Calculated properties

crystal & symmetry & theory & remark & formation energy [eV per atom] \\
\hline
MoWCrC₂ & R3m & DFT (PBE) & - & 0.03 \\
SnAgIn₂ & P4/mmm & DFT (PBEsol) & doubtful: it includes the strain energy of another functional's geometry & 0.01 \\
Cu₂Co & P3̄m1 & TPSS & doubtful: it includes the strain energy of another functional's geometry & 0.10 \\
TiSiN₂O & Cm & MACE-MPA-0 (machine-learned potential) & - & -1.77 \\
Mn₆Fe₃GeSi₂ & P3̄m1 & MACE-MPA-0 (machine-learned potential) & - & -0.20 \\
ZnPbS₂ & R3̄m & r2SCAN meta-GGA & doubtful: it includes the strain energy of another functional's geometry & -0.60 \\
LiAuTe₄ & P2/c & r2SCAN meta-GGA & doubtful: it includes the strain energy of another functional's geometry & -0.30 \\
AuYNa₂F₆ & Fm3̄m & DFT (PBE) & - & -2.53 \\